Formula	Space group	System	Functional	Remark	Result
gas-phase dissociative electron attachment e⁻ + GeHMe → GeH⁻ + CH3	-	-	r2SCAN-D4//ωB97X-D3(BJ)	not checked against measurements	thermodynamic threshold (T = 0 K) 1.16 eV
GaN(0001), with OH on three in four of the top Ga atoms and H2O on the rest	-	etch step *Ga + *OH + HCl(g) → *Ga-Cl + H2O(g) (HCl turning OH into H2O), 1.05 nm² cell	r2SCAN+rVV10	not checked against measurements; a higher saddle may lie on the way; other bonds change too; the polar slab has an unscreened field; the saddle covers only a later part of the step; the saddle covers only part of the step; the saddle may be that of another motion; the surface is metastable, as it has a lower form	activation energy of the reverse reaction, measured from the adsorbed products 0.21 eV
α-cristobalite SiO2(101) with 4.9 single silanols per nm²	-	reaction O-HfCl3* + glycol → O-HfCl2(OCH2CH2OH)* + HCl (co-reactant's ligand exchange; following O-H* + HfCl4 → O-HfCl3* + HCl; the grafted Hf is bonded to one O and one OH of the surface), 1.63 nm² cell	transition-state theory on ωB97M-V//r2SCAN+rVV10	r2SCAN+rVV10 missed its lab check on barriers; a lower path may exist; the products lie above the transition state	log₁₀ of the rate of crossing the barrier from the gas, per free site, in s⁻¹, at p = 1 Torr and T = 300 °C 4.8; log₁₀ of the rate of crossing the barrier from the gas, per free site, in s⁻¹, at p = 1 Torr and T = 400 °C 3.9; log₁₀ of the first-order rate constant for reaction from the adsorbed state, in s⁻¹, at 100 °C 1.0; log₁₀ of the first-order rate constant for reaction from the adsorbed state, in s⁻¹, at 200 °C 3.4; log₁₀ of the first-order rate constant for reaction from the adsorbed state, in s⁻¹, at 300 °C 4.9; log₁₀ of the first-order rate constant for reaction from the adsorbed state, in s⁻¹, at 400 °C 6.0
Ta substituting for one W atom at a depth of 1.2 Å in Si-terminated tetragonal WSi₂(112)	-	-	BEEF-vdW on rescaled rev-vdW-DF2 geometries	the same calculation in rev-vdW-DF2 missed its lab check on pure metals	substitution energy of Ta for W relative to bulk Ta and bulk W -0.24 eV; solute segregation energy (zero at the corresponding site 5.1 Å deep, negative where this site is more stable) -0.18 eV
Si₃N₄	P6₃/m	isostructural with β-Si₃N₄, uniaxial deformation normal to the (112̄0) plane, Poisson contraction not allowed	r²SCAN	not checked against measurements	σ_ideal (uniaxial strain, first true-stress peak) 58.1 GPa; engineering tensile strain at peak stress 20 %; ideal strength normalized by the longitudinal modulus 0.132
gas-phase oxidative addition Rh(C2H4)2(acac) + H2O → RhH(C2H4)2(acac)(OH)	-	acac: acetylacetonate	transition-state theory with Eckart tunneling on r2SCAN-D4//ωB97X-D3(BJ)	the same calculation in ωB97M-V missed its lab check on rates; may be far slower at low pressure	log10 k at 100 °C (high-pressure limit, k in cm³ molecule⁻¹ s⁻¹) -32.7; log10 k at 200 °C (high-pressure limit, k in cm³ molecule⁻¹ s⁻¹) -28.7; log10 k at 300 °C (high-pressure limit, k in cm³ molecule⁻¹ s⁻¹) -26.0; log10 k at 400 °C (high-pressure limit, k in cm³ molecule⁻¹ s⁻¹) -24.0
antipolar Pbca-ZrO₂ with 6.25% of the host cations replaced by yttrium and 1.56% of the oxygen sites left vacant to compensate	-	epitaxial constraint: polar phase (001), biaxial strain -1%, orientation of lowest energy for this phase, 1 SQS, Zr₃₀Y₂O₆₃	r2SCAN+rVV10	not checked against measurements	film energy relative to the polar orthorhombic phase (Pca2_1) film -13.6 meV per formula unit
amorphous InGaZnO₄	-	Ga atom (neighbours O at 1.89, 1.90, 1.98 and 2.08 Å; H at 1.69 Å; nearest metal Ga at 3.09 Å; 1.69 Å from the defect) at an O vacancy holding two H (charge +2; as one H on metal and a hydroxyl; the missing O was bonded to 1 In and 2 Ga; nearest metals Ga at 1.9 Å, Ga at 2.1 Å, In at 2.3 Å, Zn at 2.9 Å and Zn at 3.1 Å)	LAK on r2SCAN geometries	such values missed their lab check; a learned potential made the glass; includes a lasting rearrangement of the glass	NQCC C_Q for Ga-71 23.4 MHz; η_Q 0.56
gas-phase dissociation Ni(allyl)2 → Ni(allyl) + allyl	-	-	r2SCAN-D4//ωB97X-D3(BJ)	not checked against measurements	bond dissociation energy at 0 K 3.65 eV
Ru(CH2C(CH)CH2)(C6H6) adsorbed on Ru(0001) precovered with 12.6 O per nm²	-	surface cell area 1.59 nm²	rev-vdW-DF2	-	Bader charge on the adsorbate (net) 0.46 e; work function change upon adsorption, ΔΦ -1.78 eV; highest-frequency harmonic mode of the adsorbate 3136 cm⁻¹
the gas-phase ligand exchange Rh(CH2CHCHCH2)Cp + Al(CH3)3 → Rh(CH2CHCHCH2)(CH3) + Al(CH3)2Cp	-	-	ωB97X-D3(BJ)	-	Rh–C interatomic distance for the bond that reacts in the first reactant 2.20 Å; Mayer bond order in reactant 1 of the Rh–C bond involved in the reaction 1.89; Hirshfeld charge of Rh in the first reactant 0.34 e; length of the reacting Al–C bond in the second reactant 1.96 Å; MBO(Al–C) for the reacting bond in the second reactant 1.05; q(Al) (Hirshfeld, second reactant) 0.59 e
gaseous SiClI2⁺	-	singlet, cation of: chlorodiiodosilyl radical	ωB97X-D3(BJ)	-	Hirshfeld charge on Si 0.42 e; Hirshfeld charge on Cl 0.08 e; Hirshfeld charge per I atom 0.25 e
gas-phase ligand exchange Al(CH3CH(CH3)O)(CH3)2 + SiH3N(CH3)2 → Al(CH3CH(CH3)O)(N(CH3)2)(CH3) + SiH3CH3	-	-	transition-state theory with Eckart tunneling on ωB97M-V//ωB97X-D3(BJ)	not checked against measurements	log10 k at 100 °C (high-pressure limit, k in cm³ molecule⁻¹ s⁻¹) -20.0; log10 k at 200 °C (high-pressure limit, k in cm³ molecule⁻¹ s⁻¹) -19.5; log10 k at 300 °C (high-pressure limit, k in cm³ molecule⁻¹ s⁻¹) -19.1; log10 k at 400 °C (high-pressure limit, k in cm³ molecule⁻¹ s⁻¹) -18.9
bare monoclinic HfO₂(1̄11) slab	-	one impact of a neutral 35 eV Ar atom, incident along the normal, aimed at a point 0.1 Å from the highest Hf atom, on a line that passes 1.69 Å from O at the top and 0.10 Å from Hf 0.9 Å below the top, slab at 0 K	r2SCAN molecular dynamics	one trajectory, not a mean	Ar projectile depth at deepest penetration (from the topmost host atom, positive downward) -0.50 Å; minimum projectile–Hf separation during the impact 1.48 Å; minimum projectile–O separation during the impact 1.97 Å; maximum O recoil energy in the slab 2.76 eV; maximum Hf recoil energy in the slab 16.43 eV
substitutional fluorine impurity (F_O) in an amorphous oxide of In and Ga in the atomic ratio 1:1	-	at an O site originally bonded to Ga at 1.82 Å, In at 2.03 Å, Ga at 2.11 Å, Fermi level at the conduction band minimum, against ½F2 and ½O2	HSE	a learned potential made the glass; not checked against measurements; one site in one model	defect formation energy E^f[X^q] for q = +1 -0.87 eV
6-atom In nanocluster on ML h-BN	-	adsorption only, no surface reaction	rev-vdW-DF2	the same calculation in r2SCAN+rVV10 missed its lab check	energy of the heaped or upright form less the flat-lying form -0.14 eV
the reaction SiHF3* → SiHF2* + F* on Si-terminated PtSi(011) (axes b < a < c)	-	-	rev-vdW-DF2	not checked against measurements	reaction energy with each species adsorbed separately -0.96 eV
WF₆ adsorbed on OH-terminated amorphous Al₂O₃ (7.2 OH nm⁻²)	-	non-dissociative adsorption, θ = 0.90 nm⁻²	rev-vdW-DF2//r2SCAN+rVV10	not checked against measurements; one small patch, and a learned potential made the glass; the surface is metastable, as it has a lower form; a bond of the surface opens	E_slab+ads − E_slab − E_ads,free -1.01 eV
wurtzite GaN with Li on 4.17% of the cation sites and P on 4.17% of the cation sites	-	stress-free, one quasi-random Ga44Li2P2N48 cell, single domain	r²SCAN	not checked against measurements	elastic tensor component C11 343 GPa; elastic tensor component C12 125 GPa; elastic tensor component C13 90 GPa; elastic tensor component C33 378 GPa; elastic tensor component C44 94 GPa
amorphous Ta₂O₅ surface with an OH density of 4.7 nm⁻²	-	reaction [C4H9O3P]H* + Hf(NMe2)4 → [C4H9O3P]Hf(NMe2)3* + HNMe2 (Hf(NMe2)4 = tetrakis(dimethylamido)hafnium) at a full inhibitor layer of butylphosphonic acid (bound by BuPO3H2 + OH* → PC4H10O3* + H2O; 4.7 per nm²), lateral cell area 1.27 nm², under 10 Pa of gas	transition-state theory on rev-vdW-DF2//r2SCAN+rVV10	not checked against measurements; an unconfirmed saddle; one patch of a glass that a learned potential made; the slab has a lower form; with estimated vibrations	Arrhenius activation energy of the reaction from the adsorbed state at 250 °C 1.09 eV; log10 k_fwd (k_fwd in s⁻¹, adsorbed reactant) at 250 °C 0.4; lg of the reactive collision probability at the surface at 250 °C -15.9
2H-AlN	-	Pt_Al, lowest-energy structure taken separately for each charge	HSE	not checked against measurements	lowest eigenvalue of the elastic dipole tensor in charge state 0 (positive for lattice expansion) 9.3 eV; P_2 (q = 0), elastic dipole tensor eigenvalue with P_1 ≤ P_2 ≤ P_3 (positive for expansion) 9.3 eV; largest principal value of the elastic dipole tensor in charge state 0 (positive for lattice expansion) 11.5 eV
Si(SiH₃)₃-Br + OH⁻ (Si-Br cleavage in water, cluster model of halogen-etched Si)	-	direct reaction in 1 M etchant without forming an adduct, 3 extra explicit solvent waters	LC-ωPBE-D3(BJ)/SMD//B3LYP-D4	this method missed its lab check; no saddle was found, so a constrained structure stands in for it; in ωB97M-V/SMD it lies below a neighboring minimum, so is no barrier from that side	ΔG_TS vs. isolated reactants (Si–O formation + Si–Br scission + H transfer, T = 25 °C) 34.2 kJ mol⁻¹
formation of cyclo[CCHCH(O)CHCH]* and H* from cyclo[CH(O)CHCHCHCH]* on the Mo(321) facet	-	-	r2SCAN+rVV10//rev-vdW-DF2	not checked against measurements	reaction energy with each species adsorbed separately -0.18 eV
gaseous Ru(OH)2	-	name: dihydroxoruthenium	ωB97M-V//ωB97X-D3(BJ)	-	triplet–quintet electronic energy gap, E(triplet) − E(quintet) 0.51 eV